Simulation summary

Formula; Space group; Case; Theory; Remark; Result; observed
HfZr2Pt3Zn3; Amm2; -; r²SCAN; -; "density of electronic states g(E) within roughly 0.4 eV on either side of the Fermi level 0.585 states/eV per atom; highest zone-center phonon frequency of the computed cell 208.9 cm-1; ZrPtZn–HfPtZn mixing energy (P-62m endmembers as reference) -0.066 meV atom⁻¹"; -
Zr3TiSe2Te6; P2/m, monoclinic; under biaxial strain of +1% in the (001) plane; optB88-vdW; -; density of electronic states g(E) within roughly 0.4 eV on either side of the Fermi level 0.359 states/eV per atom; -
W3SnS6Se2; P3m1, trigonal; -; r2SCAN+D3(BJ); -; density of electronic states g(E) within roughly 0.4 eV on either side of the Fermi level 0.058 states/eV per atom; -
SrRu2GeAs; I4mm, tetragonal; -; GAM; -; density of electronic states g(E) within roughly 0.4 eV on either side of the Fermi level 0.496 states/eV per atom; -
Fe2CoNiPd4P4; I-42m, tetragonal; -; rSCAN; -; density of electronic states g(E) within roughly 0.4 eV on either side of the Fermi level 0.369 states/eV per atom; -
LuBiO2; R-3m, rhombohedral; -; HSE; -; density of electronic states g(E) within roughly 0.4 eV on either side of the Fermi level 0.145 states/eV per atom; -
L10 MnPd; -; under biaxial strain of +1% in the (001) plane; HSE; -; "density of electronic states g(E) within roughly 0.4 eV on either side of the Fermi level 0.247 states/eV per atom; highest zone-center phonon frequency of the computed cell 205.0 cm-1; maximum spin magnetic moment on a single atom 4.528 Bohr magnetons; elastic strain energy 1.268 meV atom⁻¹; ⟨σ∥⟩ (tension positive) 1.329 GPa"; unstrained MnPd (CuAuI type, P4/mmm): ordered moment = 4.4 μB (for Mn, 298 K, neutron diffraction)
Sn3Si4Ge7; R3m, rhombohedral; -; LDA+SOC; -; density of electronic states g(E) within roughly 0.4 eV on either side of the Fermi level 0.102 states/eV per atom; -
ordered Sr0.5Ca0.5Sb2; P-1, triclinic; -; r²SCAN; -; density of electronic states g(E) within roughly 0.4 eV on either side of the Fermi level 0.261 states/eV per atom; -
Y3AgAuIn; I4/mmm, tetragonal; -; SOGGA; -; "density of electronic states g(E) within roughly 0.4 eV on either side of the Fermi level 0.755 states/eV per atom; Y3Ag2In–Y3Au2In mixing energy (P4/mmm endmembers as reference) -3.211 meV atom⁻¹"; -
RuAl; R-3m, rhombohedral; -; AM05; -; density of electronic states g(E) within roughly 0.4 eV on either side of the Fermi level 0.777 states/eV per atom; -
Cr2Sn3Ge; Amm2; -; DFT-LDA; -; density of electronic states g(E) within roughly 0.4 eV on either side of the Fermi level 0.640 states/eV per atom; -
CsTaF3; Pm-3m, cubic; -; r2SCAN+D3(BJ); doubtful: a missing or small moment may come from starting with too little spin, or none; density of electronic states g(E) within roughly 0.4 eV on either side of the Fermi level 0.893 states/eV per atom; -
Zr3Sc3Ru2Au4; I4/mmm, tetragonal; -; r²SCAN; -; "density of electronic states g(E) within roughly 0.4 eV on either side of the Fermi level 0.718 states/eV per atom; shear modulus (VRH average) 44.96 GPa; VRH Young's modulus 122.1 GPa; C11 201.2 GPa; C12 111.0 GPa; C13 118.2 GPa"; -
Pd6CuAu2Zn3; Cmmm; at 20 GPa; r2SCAN+SOC; -; density of electronic states g(E) within roughly 0.4 eV on either side of the Fermi level 0.247 states/eV per atom; -
W3Mo; R-3m; -; HISS; -; density of electronic states g(E) within roughly 0.4 eV on either side of the Fermi level 0.307 states/eV per atom; -